Relaxed structures from a DFT study of the reaction O-AlEt2* + O3 → O-AlEt(CH2CH2-OOOH)* (oxidant's insertion; following O-H* + AlEt3 → O-AlEt2* + C2H6; the grafted Al is bonded to one O and one OH of the surface) on α-cristobalite SiO2(101) with 4.9 single silanols per nm²

They can include metastable forms and reference structures, such as a clean host or a free molecule. Learned potentials proposed many of the starting structures, and made any amorphous part.

A slab (AlC4H25O67Si32), relaxed in r2SCAN+rVV10 with the first 40 atoms held:
129
Lattice="12.8567 0 0 -2.0524 12.6918 0 0 0 25" pbc="T T F"
H 7.08 2.814 6
H 3.353 5.987 6
H -0.375 9.16 6
H 8.755 12.333 6
H 1.73 0.184 6.474
H 10.859 3.357 6.474
H 7.132 6.53 6.474
H 3.405 9.703 6.474
O 5.86 1.102 7.332
O 2.133 4.275 7.332
O 11.262 7.448 7.332
O 7.535 10.621 7.332
Si 6.589 2.542 7.355
Si 2.862 5.715 7.355
Si -0.866 8.888 7.355
Si 8.264 12.061 7.355
Si 2.254 0.294 7.843
O 9.266 0.518 7.774
Si 11.383 3.467 7.843
O 5.539 3.691 7.774
Si 7.656 6.64 7.843
O 1.812 6.864 7.774
Si 3.929 9.813 7.843
O 10.942 10.037 7.774
O 0 2.816 7.898
O 9.129 5.989 7.898
O 5.402 9.162 7.898
O 1.675 12.335 7.898
Si 5.232 0.017 8.345
O 2.383 1.84 8.29
Si 1.505 3.19 8.345
O 11.512 5.013 8.29
Si 10.634 6.363 8.345
O 7.785 8.186 8.29
Si 6.907 9.536 8.345
O 4.058 11.358 8.29
O 7.806 2.577 8.414
O 4.078 5.75 8.414
O 0.351 8.923 8.414
O 9.48 12.096 8.414
Si 1.644 8.064 8.841
Si 9.106 1.719 8.856
O 10.408 2.674 8.865
Si 5.376 4.893 8.857
O 6.681 5.846 8.864
O 2.954 9.013 8.867
Si 10.785 11.238 8.856
O -0.776 12.2 8.86
O 5.227 0.664 9.827
O 1.535 3.853 9.809
O 10.639 7.005 9.826
O 6.964 10.15 9.834
O 1.387 7.46 10.316
O 8.926 1.151 10.363
O 5.176 4.344 10.363
O 10.646 10.664 10.359
O 0.082 2.187 11.216
Si 0.863 3.603 11.245
Si 4.568 0.42 11.279
O 9.251 5.358 11.317
Si 10.016 6.786 11.297
O 5.524 8.496 11.294
Si 6.323 9.897 11.284
O 1.769 11.684 11.274
O -0.165 4.802 11.577
O 5.291 11.118 11.571
O 3.562 1.618 11.665
O 9.004 7.991 11.655
Si 1.946 7.669 11.812
Si 9.425 1.36 11.893
Si 5.67 4.526 11.898
O 3.415 7.021 11.944
Si -1.722 10.898 11.893
O 10.897 0.757 12.134
O 7.148 3.914 12.084
O 2.083 9.222 12.192
O -0.265 10.277 12.187
O -1.613 12.474 12.231
O 9.512 2.917 12.292
O 5.775 6.08 12.333
O 5.785 0.442 12.366
Si 12.448 1.143 12.363
O 2.029 3.645 12.359
Si 8.678 4.299 12.407
O 11.219 6.824 12.382
Si 4.916 7.445 12.37
O 7.458 9.941 12.43
Si 1.299 10.627 12.431
Si -0.359 5.911 12.74
Si 5.05 12.271 12.66
O 8.379 0.537 12.84
Si 3.33 2.781 12.78
O 4.647 3.712 12.846
O 0.965 6.862 12.838
Si 8.82 9.128 12.806
O 10.055 10.163 12.838
O -0.181 1.84 13.818
O 5.022 8.209 13.803
O 8.788 4.935 13.895
O 1.691 11.209 13.858
O 4.662 11.447 14.077
H 0.72 1.79 14.173
O 2.897 2.155 14.21
O -0.665 5.198 14.165
H 2.274 6.122 14.16
H 5.081 10.573 14.162
H -0.37 4.288 14.288
H 9.67 5.062 14.263
O 8.725 8.483 14.282
H 8.151 7.723 14.411
O 3.09 5.819 14.6
H 4.657 7.762 14.59
H 2.441 8.503 14.69
H 3.553 1.726 14.774
H 5.32 1.295 15.146
Al 2.929 11.449 15.063
C 2.617 8.571 15.769
C 5.079 0.531 15.901
O 2.875 6.224 15.955
O 3.521 7.5 16.141
H 4.394 9.692 16.089
C 3.309 9.853 16.175
H 4.116 0.815 16.35
H 1.669 8.425 16.29
H 7.146 0.345 16.591
C 6.161 0.594 16.993
H 3.147 10.034 17.241
H 6.239 1.584 17.448
H 3.903 12.575 17.797
